Calculated properties

[r2SCAN] AlRbSi2O6 (P2_1): theoretical E_g = 5.24 eV
[HSE06] Cs2RbYF6 (Fm-3m): theoretical E_g = 8.32 eV
[r2SCAN+rVV10] HfOCl2 (Immm): theoretical E_g = 2.73 eV
[HSE06] AlCaSiH (P3m1): theoretical E_g = 0.88 eV
[r2SCAN] TaKSiO5 (Cm): theoretical E_g = 3.56 eV
[HSE06] ZrInRbBr6 (R3): theoretical E_g = 3.22 eV
[HSE06] AlPN2 (Cc): theoretical E_g = 3.15 eV
[HSE06] CaNH (Pmmn): theoretical E_g = 2.81 eV
[r2SCAN] Ni5SiB2 (I4/mcm): theoretical E_g = 0.00 eV
[r2SCAN+rVV10] BiSbCl4 (P1): theoretical E_g = 1.05 eV
[HSE06 with spin-orbit coupling] MoTeSe (P6_3mc): theoretical E_g = 1.07 eV
[HSE06] Cu3Na3O2Te (R-3m): theoretical E_g = 0.93 eV
[HSE06] HgSeO2F (P-1): theoretical E_g = 3.86 eV
[r2SCAN+rVV10] BiNa2K (Fm-3m): theoretical E_g = 0.60 eV
[r2SCAN] Rh7Mg4P6 (Im-3m): theoretical E_g = 0.00 eV
[HSE06] Bi2La4S9 (Pnma): theoretical E_g = 1.70 eV
[DD-r2SCANH with spin-orbit coupling] CuCsO (Cmcm): theoretical E_g = 3.05 eV
[HSE06] KSbBr2Cl2 (P2/c): theoretical E_g = 3.65 eV
[HSE06] Ga2S3 (Cmc21): theoretical E_g = 1.80 eV [measured: Ga2S3 (Cc): band gap = 2.8 eV]
[DD-r2SCANH with spin-orbit coupling] BiLiO2 (Ibam): theoretical E_g = 3.76 eV
[r2SCAN] ZnLi4P2 (R3m): theoretical E_g = 1.66 eV
[r2SCAN] KNa2VO4 (P21/m): theoretical E_g = 4.24 eV
[r2SCAN] RhCaH7 (Cm): theoretical E_g = 3.17 eV
[r2SCAN] PtBiS (Imma): theoretical E_g = 0.00 eV
[r2SCAN+rVV10] SnCdSb2 (P-4m2): theoretical E_g = 0.00 eV
[HSE06] LuNd3N4 (P4/mmm) (remark: 4f levels left out): theoretical E_g = 0.56 eV
[HSE06] ScMgRbF6 (F-43m): theoretical E_g = 9.23 eV
[HSE06] InBi2NaS4 (Imma): theoretical E_g = 0.00 eV
[HSE06] SbBO4 (I41/amd): theoretical E_g = 3.53 eV
[PBEsol] Al3MoZrSc (R-3m): theoretical E_g = 0.00 eV
[HSE06] NaCsPO3F (P2_1/m): theoretical E_g = 6.25 eV
[DD-r2SCANH with spin-orbit coupling] HgCsP (Cmcm): theoretical E_g = 1.37 eV